Simulation summary

* O at the asymmetric 35.4° grain boundary (1 -4 1)/(-11 -4 5) (Σ27) in bcc Mo, lowest-energy solute arrangement identified, 6.33 per nm²: PBEsol + Landauer transport (remark: the same calculation in r2SCAN missed its lab check on pure metals' clean boundaries; the solute changed the boundary's structure) increase in resistance-area product over the clean boundary 0.258 fΩ m², area-normalized resistance 1.17 fΩ m², average reflection probability R for electrons incident from the (1 -4 1) grain 59.8 %, average reflection probability R for electrons incident from the (-11 -4 5) grain 59.2 %, ballistic Landauer conductance per unit area 0.5101 ×10¹⁵ S/m²
* Mo at the Σ5 [001] symmetric tilt grain boundary with (310) boundary plane in fcc Cu, sitting substitutionally on Cu positions, solute excess counted as 1.24 solute atoms per nm²: LDA + Landauer transport (remark: the same calculation in r2SCAN missed its lab check on pure metals' clean boundaries; what a magnetic solute adds depends strongly on the functional; the functionals differ on the solute's moment; may not be converged; its magnetic state is unsure) increase in resistance-area product over the clean boundary 0.267 fΩ m², area-normalized resistance 0.415 fΩ m², mean electron reflectivity 32.2 %, ballistic Landauer conductance per unit area 0.7771 ×10¹⁵ S/m²
* Ti at a (11-23)[1-100] STGB in hcp Ru, sitting substitutionally on Ru positions, solute excess counted as 3.63 solute atoms per nm²: r2SCAN + Landauer transport (remark: this method missed its lab check on pure metals' clean boundaries; may not be converged) increase in resistance-area product over the clean boundary 0.002 fΩ m², area-normalized resistance 0.652 fΩ m², mean electron reflectivity 53.1 %, ballistic Landauer conductance per unit area 0.8152 ×10¹⁵ S/m²